Simulation summary

rev-vdW-DF2 gives the reaction MoO* → Mo* + O* on Mo(321) a dTS(Mo-O), breaking bond of 2.59 Å, a magnitude of the imaginary vibrational wavenumber at the saddle point, slab kept rigid of 78 1/cm, a net charge on the adsorbate at the saddle point (Bader partitioning) of -0.98 e and a ZPVE correction to the forward barrier height of -0.02 eV.